Calculated properties

crystal; space group; method; heat of formation [eV/atom]
Cd2HfTiO6; R3, #146; r2SCAN meta-GGA; -2.65